Simulation summary

Q: What does HSE12 give for the (100) surface of SrBe2N2 [I4/mcm] (5.6 Å film)?
A: The ionization potential (IP) is 4.92 eV.